Simulation summary

r²SCAN+U predicts that ZnCrO<sub>5</sub>P (space group C2/c) has a nearest-neighbour bond length d(P–O) of 1.53 Å, a nearest-neighbour bond length d(Zn–O) of 1.82 Å and a nearest-neighbour bond length d(Cr–O) of 1.90 Å.
r²SCAN gives intermetallic CaMg<sub>14</sub>Hf (space group P4/mmm) a shortest Mg–Mg distance of 3.02 Å, a nearest-neighbour bond length d(Mg–Hf) of 3.11 Å and a nearest-neighbour bond length d(Ca–Mg) of 3.27 Å.
r²SCAN+rVV10 predicts that RbAgHgCl5 (space group C2/c) has a nearest-neighbour bond length d(Hg–Cl) of 2.32 Å, a nearest-neighbour bond length d(Ag–Cl) of 2.42 Å and a nearest-neighbour bond length d(Rb–Cl) of 3.28 Å.
r²SCAN predicts that the cesium copper fluoride Cs<sub>3</sub>Cu<sub>2</sub>F<sub>7</sub> (space group I4/mmm) has a nearest-neighbour bond length d(Cu–F) of 1.89 Å and a nearest-neighbour bond length d(Cs–F) of 2.96 Å.
r²SCAN+rVV10 gives AuFrPo<sub>2</sub> (space group P4/mbm) a nearest-neighbour bond length d(Au–Po) of 2.76 Å and a nearest-neighbour bond length d(Fr–Po) of 4.00 Å.
r²SCAN+rVV10 predicts that intermetallic AuSn<sub>2</sub>Bi (space group Cmcm) has a nearest-neighbour bond length d(Au–Sn) of 2.78 Å and a nearest-neighbour bond length d(Sn–Bi) of 2.97 Å.
r²SCAN+U predicts that Mn3Fe2O8 (space group C2/m) has a nearest-neighbour bond length d(Mn–O) of 1.86 Å and a nearest-neighbour bond length d(Fe–O) of 1.95 Å.
r²SCAN predicts that NbInEuBaO<sub>6</sub> (space group F-43m) has a nearest-neighbour bond length d(Nb–O) of 1.98 Å, a nearest-neighbour bond length d(In–O) of 2.14 Å, a nearest-neighbour bond length d(Ba–O) of 2.91 Å and a nearest-neighbour bond length d(Eu–O) of 2.91 Å.
r²SCAN gives intermetallic La<sub>3</sub>Co<sub>3</sub>In (space group Cmcm) a shortest Co–Co distance of 2.25 Å, a nearest-neighbour bond length d(Co–In) of 2.79 Å and a nearest-neighbour bond length d(La–Co) of 2.96 Å.
r²SCAN predicts that the yttrium copper oxide YCuO<sub>3</sub> (space group P6<sub>3</sub>cm) has a nearest-neighbour bond length d(Cu–O) of 1.80 Å and a nearest-neighbour bond length d(Y–O) of 2.27 Å.
r²SCAN predicts that Sr<sub>2</sub>B<sub>2</sub>O<sub>5</sub> (space group P-1) has a nearest-neighbour bond length d(B–O) of 1.36 Å and a nearest-neighbour bond length d(Sr–O) of 2.46 Å.
r²SCAN predicts that PtAl2 (space group Pnma) has a nearest-neighbour bond length d(Pt–Al) of 2.52 Å.